| compound | case | functional | H-N bond distance at the defect site [angstrom] | H···N distance from the defect H atom to the nearest acceptor it points toward [angstrom] |
|---|---|---|---|---|
| wurtzite AlN | H_i–Ca_Al pair, charge state +1, C1 symmetry | RPBE at r2SCAN's lattice | 1.033 | 2.118 |